First-principles data

gas-phase reaction InBr → In + Br by PBE0-D3(BJ) => In-Br bond length to the leaving ligand in the reactant 2.560 angstrom, sum of Wiberg-Mayer bond orders to the leaving ligand 1.03, relaxed force constant of the cleaved bond, before cleavage 131 N/m, atoms-in-molecules (AIM) charge on the leaving ligand in the reactant -0.64 e, vertical bond dissociation energy, electronic energy only 405 kJ/mol
aqueous [Cr(H2O)6]³⁺, octahedral, quartet by ωB97M-V/SMD//B3LYP-D4 with no outer waters => min. Cr–O(aqua) Wiberg bond order (WBO) 0.36, greatest Cr–O$_w$ Wiberg index among the water ligands 0.37
Si$_{0.5}$Ge$_{0.5}$(100) passivated with OH on the Si end and H on the Ge end of every dimer, switching sides from one dimer to the next in the row, surface Si atom (bonded to O and 2 Ge, and to O of the adsorbate; 0.9 Å below the adsorbate-free surface's top heavy atom) beside reacted O2 (inserted into a surface Si-Si bond), adsorbed at a surface density of 0.82 × 10¹⁴ per cm² by PBEsol ΔSCF on r2SCAN+rVV10 geometries (remark: one random arrangement of the alloy; other products may be lower) => E$_B$(Si 2p3/2) (adsorbate-free surface E$_{vac}$ = 0, calibrated to one experimental line) 105.16 eV, binding energy offset of the silicon 2p3/2 photoemission peak from the substrate's own peak 1.40 eV
wurtzite GaN alloyed with Gd at 4.17% of the cation sites, zero pressure, one Ga$_{46}$Gd$_2$N$_{48}$ SQS by HSE (remark: this method missed its lab check; 4f levels left out) => calculated VBM–CBM gap (counting any defect levels) 3.2 eV
bare TiN(100) slab, reaction TiCl4 → TiCl4* (between the inhibitors) at a full inhibitor layer of acetylacetone (enol) (bound by Hacac → C5H7O2* + ½ H2; 3.4 per nm²), less one molecule per cell,, 1.78 nm² periodic slab, gas held at 10 Pa by transition-state theory on optB88-vdW//r2SCAN+rVV10 (remark: not checked against measurements; from a constrained structure, not a true saddle; the adsorbed precursor is ionized, so this holds only at about one per cell; the product can fall back, so it assumes a further step that takes 1 s; the top may be a constrained point on the way into the layer; with estimated vibrations) => log10 of the site-normalised net rate (s⁻¹) at 150 °C, parallel reactions not considered 4.3, log10 of the site-normalised net rate (s⁻¹) at 250 °C, parallel reactions not considered 3.4, log10 of the site-normalised net rate (s⁻¹) at 350 °C, parallel reactions not considered 0.8
Mo(NMe2)4 adsorbed on Ru(0001), with a full layer of H in fcc hollows, coverage 0.99 × 10¹⁴ cm⁻², molecular state by vdW-DF2 (remark: not checked against measurements; at best metastable, as a reacted form is lower in r2SCAN+rVV10) => electronic adsorption energy ΔE$_{ads}$, exothermic negative -1.21 eV
unsaturated bond on a Ga atom bonded to three N atoms, close to the interface of SiO$_2$ on the polar faces of Al$_{0.25}$Ga$_{0.75}$N, 0.6 Å into the Al0.25Ga0.75N from interface 1, the metal face, (0001), of Al0.25Ga0.75N against SiO2, total charge +1, reaction: Ga-H + H on an anion → bare Ga + H2 by r2SCAN + harmonic transition-state theory (remark: one path at one site in one model; the reactants have a lower arrangement; only H's modes are counted, with one too many at the saddle; no tunnelling; not checked against measurements) => forward kinetic isotope effect, k$_H$/k$_D$, at 125 °C 2.3, forward kinetic isotope effect, k$_H$/k$_D$, at 400 °C 1.5
substitutional N at the Ti site 0.6 Å below the Si/Ti-terminated C54-TiSi$_2$(131) surface, a < b < c setting, N relaxes off-site by RPBE on rescaled rev-vdW-DF2 geometries (remark: the same calculation in rev-vdW-DF2 missed its lab check on pure metals; metastable, as the impurity lies lower away from the site) => substitutional impurity formation energy (μ_N set by gaseous NH$_3$ minus 3/2 H$_2$, μ_Ti by bulk solid Ti) 2.99 eV, E$_{seg}$ (vs. equivalent site 4.6 Å deep, negative when this site is preferred) -1.61 eV